First-principles data

TM predicts that the point defect v_O^× (next to 1 V) in VNbW2O10 (P4mm) (28-atom supercell) has a net spin moment of the cell of 2.09 μB and a largest spin moment on one atom of 1.786 μB. HSEsol predicts that the Sb5Se5S2(100) surface (C2/m) (slab thickness = 19.7 Å) (remark: doubtful: it includes the strain energy of another functional's geometry) has a surface energy of 0.30 J/m².